DFT results

r²SCAN gives an extra Ir atom in amorphous WO3 (charge +3, mean over cells' lowest sites) (remark: this method missed its lab check; a learned potential made the glass) a distance from Ir to its nearest neighbor of 1.92 Å.